DFT results

V_O near the a-HfO2/a-Al2O3 interface (at a depth of 0.5 Å in amorphous HfO2 from interface 2, with 1 Al and 3 Hf nearest neighbors) was studied in r2SCAN (remark: one site in one model; not converged with the cell's size; the same calculation in HSE06 missed its lab check), where its (0/-2) charge transition level above the VBM of amorphous HfO2 equals 3.53 eV. Within r2SCAN, a Zn atom (bonded to 4 O; 3.84 Å from the defect) at an O vacancy (charge +2; the missing O was bonded to 2 In and 1 Ga; nearest metals In at 2.1 Å, In at 2.5 Å, Ga at 2.6 Å, Ga at 3.2 Å and Zn at 3.6 Å) in low-density amorphous structure of InGaZnO4 at 5.53 grams per cubic centimetre (remark: not checked against measurements; a learned potential made the glass; includes a lasting rearrangement of the glass; without the cell's charged background, about 0.2 eV higher per unit of positive charge; with the core hole its sign may differ) is found to have a Zn 1s binding energy shift without final-state effects, relative to the Zn average in the defect-free film of -0.24 eV and a defect-induced initial-state shift in the Zn 1s binding energy of the same atom of 0.02 eV. Within optB86b-vdW, multilayer MoS2 with 6 layers in AbA–BcB–AbA–BcB–AbA–BcB registry (stacking listed bottom to top, anions in uppercase) (remark: not checked against measurements) is found to have a ΔV (electrostatic potential averaged over atomic sites, layer 2 − layer 1, counted from the bottom) of -48.6 mV, a ΔV (electrostatic potential averaged over atomic sites, layer 3 − layer 2, counted from the bottom) of 56.8 mV, a ΔV (electrostatic potential averaged over atomic sites, layer 4 − layer 3, counted from the bottom) of -56.7 mV, a ΔV (electrostatic potential averaged over atomic sites, layer 5 − layer 4, counted from the bottom) of 56.5 mV and a ΔV (electrostatic potential averaged over atomic sites, layer 6 − layer 5, counted from the bottom) of -65.4 mV. Within ωB97M-V/C-PCM//B3LYP-D4, the solution-phase reaction CH3C(O)OOH + GeF3(SnH3) → CH3COOH + GeF3(OSnH3) (solvent: water) (pure water as a continuum only, non-dissociated solutes at 1 mol/L) (remark: checked against only a few measurements) is found to have a reaction Gibbs energy ΔrG at 25 °C of -327.1 kJ mol⁻¹. Within scalar-relativistic r2SCAN, an isolated neutral Ar–Tc atom pair (lowest potential curve found, separated-atom asymptote set to zero) (remark: not checked against measurements) is found to have an interaction energy ΔE_int at 0.6 Å of 810.0 eV, an interaction energy ΔE_int at 0.7 Å of 494.9 eV and an interaction energy ΔE_int at 0.8 Å of 306.1 eV. A surface Al atom (bonded to 4 O, and to C of the adsorbate; 1.4 Å below the adsorbate-free surface's top heavy atom) beside reacted C2H2 (turned into C2H3O (with OH from the slab, on Al)) on amorphous Al2O3 with 7.2 OH per nm² (coverage 0.90 per nm²) was studied in r2SCAN on r2SCAN+rVV10 geometries (remark: one small patch, and a learned potential made the glass; the surface is metastable, as it has a lower form; other products may be lower), where its Al Bader charge (ground state) equals 2.45 e and its Bader atomic charge q(Al) in the core-hole final state, hole charge counted equals 2.77 e. Within scalar-relativistic r2SCAN, an isolated neutral C–In atom pair (spin treatment: unrestricted, state: lowest found) is found to have a ⟨S^2⟩ at 1.6 Å separation of 0.79, a ⟨S^2⟩ at 1.8 Å separation of 3.76 and a ⟨S^2⟩ at 2 Å separation of 3.76. One Ar atom in a-SiCN:H (21 at.% H, Si46N32C26H28) (at the bottleneck of one simulation cell, in a ring of 8 Si, 4 C and 4 N atoms, centered 1.57 Å from the nearest atom of the unperturbed glass, shortest contact Ar–H 2.12 Å) was studied in r2SCAN+rVV10 (remark: the glass is a bond-switching model), where its length of the diffusive jump over the energy barrier equals 5.9 Å, its max net atomic shift over the hop (glass atoms only) equals 0.9 Å, its energy barrier for that single jump from its higher-energy side at coarser settings equals 0.25 eV and its activation energy for that single hop out of the deeper well (coarser computational settings) equals 2.30 eV. Within transition-state theory on HSE06-D3(BJ)//r2SCAN+rVV10 with a ωB97M-V cluster correction, the etch step (*C)3Si(OH) + HF(g) → (*C)3SiF + H2O(g) (HF replacing OH) on OH/4H-SiC(0001) (1 OH per surface Si site) (in-plane cell area of 0.98 nm²) (remark: r2SCAN+rVV10 missed its lab check on barriers; on the hexagonally stacked one of this polytype's two terraces) is found to have a base-10 logarithm of the reaction rate in s⁻¹ per unoccupied site, starting from the gaseous reactant at 1 Torr and 25 °C of -18.1, a base-10 logarithm of the reaction rate in s⁻¹ per unoccupied site, starting from the gaseous reactant at 1 Torr and 250 °C of -9.6, a base-10 logarithm of the reaction rate in s⁻¹ per unoccupied site, starting from the gaseous reactant at 1 Torr and 600 °C of -5.0, a base-10 logarithm of the first-order rate constant in s⁻¹ for reaction of the adsorbed reactant at 25 °C of -14.5, a base-10 logarithm of the first-order rate constant in s⁻¹ for reaction of the adsorbed reactant at 250 °C of -3.1 and a base-10 logarithm of the first-order rate constant in s⁻¹ for reaction of the adsorbed reactant at 600 °C of 2.9. Within HSE06, Ge substituting for Se in wurtzite cadmium selenide is found to have a nearest-neighbor Ge-Cd distance (charge state -1) of 2.54 Å and a germanium displacement from the lattice site in the -1 charge state of 0.09 Å. Within LAK on r2SCAN geometries, a Ga atom (neighbours O at 1.90, 1.92, 1.97, 1.99 and 2.03 Å; nearest metal Ga at 2.85 Å; 4.62 Å from the defect) at interstitial H (charge 0; as unbonded H; nearest metals Ga at 2.2 Å, Ga at 2.9 Å, Ga at 3.0 Å, Ga at 3.1 Å and Ga at 3.1 Å) in amorphous In-Ga-O with In:Ga = 1:5 (remark: a learned potential made the glass; the isotropic part lacks core polarization; this form is never the stable one in HSE06) is found to have a ⁶⁹Ga Fermi-contact hyperfine constant of 9.6 MHz, a smallest-magnitude ⁶⁹Ga A-tensor principal value of 8.1 MHz, a ⁶⁹Ga hyperfine coupling Ayy (intermediate-magnitude principal value) of 8.2 MHz and a principal ⁶⁹Ga hyperfine coupling constant of largest magnitude of 12.4 MHz. an isolated neutral Ne–Tl atom pair (lowest potential curve found, separated-atom asymptote set to zero) was studied in scalar-relativistic CCSD(T) (remark: not checked against measurements; lacks spin-orbit coupling, which matters here), where its interaction energy ΔE_int at 2.6 Å equals 0.181 eV, its interaction energy ΔE_int at 2.8 Å equals 0.075 eV and its interaction energy ΔE_int at 3 Å equals 0.025 eV.